Simulation summary

| formula | space group | functional | remark | heat of formation [eV/atom] |
|---|---|---|---|---|
| Sn₂W₂S₃Se₅ | Pm, No. 6 | rev-vdW-DF2 | doubtful: it includes the strain energy of another functional's geometry | -0.39 |
| B4P2BiSb | P-4m2 | MS0 | - | 0.20 |
| LaZnAs | P6₃/mmc, No. 194 | LDA | - | -0.87 |
| Ge2SnTe3S | Cm | PBEsol | - | -0.14 |
| Ti₃TaAl₄ | C2/m, No. 12 | LDA | - | -0.38 |
| Rh₇In | Fm3̄m, No. 225 | HSE06 | - | -0.13 |
| RbCsCd2As2 | P-3m1 | PBEsol | - | -0.38 |
| CsBiS₂ | R3m, No. 160 | r2SCAN | - | -0.91 |
| RbKNaBi | F4̄3m, No. 216 | HSE06 | - | -0.42 |
| CdGa₄Bi₄Te | R3m, No. 160 | r2SCAN | - | -0.12 |
| Cs₃RbN₆I₂ | P4, No. 75 | r2SCAN | - | -0.76 |
| Sc₃CoAl₄ | Im3̄m, No. 229 | MS-B86bl | - | -0.24 |
| AuInTe₂ | P1, No. 1 | HSE06+D3(BJ) | - | -0.17 |
| TiCoAg | I4mm | SCAN+rVV10 | - | -0.05 |
| SP₂O₆F₂ | P3̄, No. 147 | rVV10 | - | -1.70 |
| Ti3Pb | P63/mmc | LDA | - | -0.16 |
| KLiBe₂As₂ | P3̄m1, No. 164 | r2SCAN | - | -0.56 |
| Na₂RbRhCl₆ | R3, No. 146 | PET-OMat-S+D3(BJ) (machine-learned potential) | - | -1.60 |
| MgPdTe | F4̄3m, No. 216 | PBEsol | - | -0.67 |
| Fe3Co4Ge | P4/mmm | PBEsol | - | -0.10 |
| TaV₂N | C2/m, No. 12 | PET-OMat-S (machine-learned potential) | - | -0.76 |
| TiNb₂GaC₃ | R3m, No. 160 | HSE06 | doubtful: it includes the strain energy of another functional's geometry | -0.15 |
| CsClF | I4/mmm, No. 139 | SevenNet-0 (machine-learned potential) | - | -1.83 |
| NaCaBi | F4̄3m, No. 216 | PBEsol | - | -0.66 |
| TaAlB4 | P6/mmm | HSE06 | - | -0.41 |
| MgCuO₂ | P4/mmm, No. 123 | r2SCAN | - | -1.54 |
| HfSnZrSe₅Te | Cm, No. 8 | SOGGA | doubtful: it includes the strain energy of another functional's geometry | -0.88 |
| TiPdGe | F-43m | PET-OMat-S (machine-learned potential) | - | -0.62 |
| Ti₃Se | Cmcm, No. 63 | MACE-MPA-0 (machine-learned potential) | - | -0.62 |
| Sr₂PtO₄ | Cmmm, No. 65 | PBEsol | - | -1.96 |
| InTlS2 | I4/mcm | HSE06 | doubtful: it includes the strain energy of another functional's geometry | -0.14 |
| Hf₃Fe₂Ni | P4/mmm, No. 123 | r2SCAN | - | -0.19 |